Calculated properties

- Ti2ZrMoTe8 [P2/m], sheet, 2 layers: HSE06 (remark: not the ground state) calculated E_gap 0.0 eV
- PtAg2, (10-11)-oriented slab, ~11 Å thick ({511} of the parent cubic lattice), outermost Ag replaced by Cu: PBEsol calculated E_gap 0.0 eV
- RbNaS [P4/nmm, no. 129], (100) slab, thickness t = 11.6 Å: TASK (remark: doubtful: the result may have an error that comes from the set-up or the analysis) calculated E_gap 3.4 eV
- Ag4CuZn5 [P4/mmm], (110) surface, 8.4 Å film: HSE06 calculated E_gap 0.0 eV